DFT results

free pair of neutral hydrogen and osmium atoms, lowest electronic state found, head-on collision, by centre-of-mass energy / scalar-relativistic CCSD(T) (remark: not checked against measurements; lacks spin-orbit coupling, which matters here) / internuclear separation at closest approach for E = 1 eV: 1.142 Å / internuclear separation at closest approach for E = 3 eV: 1.074 Å / internuclear separation at closest approach for E = 10 eV: 0.933 Å / internuclear separation at closest approach for E = 30 eV: 0.754 Å / internuclear separation at closest approach for E = 100 eV: 0.544 Å
an isolated pair of neutral B and O atoms, lowest electronic state found, head-on collision, by centre-of-mass energy / scalar-relativistic PBE0 (remark: not checked against measurements) / internuclear separation at closest approach for E = 1 eV: 0.882 Å / internuclear separation at closest approach for E = 3 eV: 0.860 Å / internuclear separation at closest approach for E = 10 eV: 0.802 Å / internuclear separation at closest approach for E = 30 eV: 0.702 Å / internuclear separation at closest approach for E = 100 eV: 0.539 Å / internuclear separation at closest approach for E = 300 eV: 0.3493 Å
free pair of neutral selenium and xenon atoms, lowest electronic state found, head-on collision, by centre-of-mass energy / scalar-relativistic LDA (remark: not checked against measurements) / internuclear separation at closest approach for E = 1 eV: 2.158 Å / internuclear separation at closest approach for E = 3 eV: 1.996 Å / internuclear separation at closest approach for E = 10 eV: 1.762 Å / internuclear separation at closest approach for E = 30 eV: 1.509 Å / internuclear separation at closest approach for E = 100 eV: 1.203 Å / internuclear separation at closest approach for E = 300 eV: 0.929 Å
an isolated pair of neutral Mo and Sn atoms, lowest electronic state found, head-on collision, by centre-of-mass energy / scalar-relativistic LDA (remark: not checked against measurements) / internuclear separation at closest approach for E = 1 eV: 1.963 Å / internuclear separation at closest approach for E = 3 eV: 1.880 Å / internuclear separation at closest approach for E = 10 eV: 1.712 Å / internuclear separation at closest approach for E = 30 eV: 1.492 Å / internuclear separation at closest approach for E = 100 eV: 1.203 Å / internuclear separation at closest approach for E = 300 eV: 0.942 Å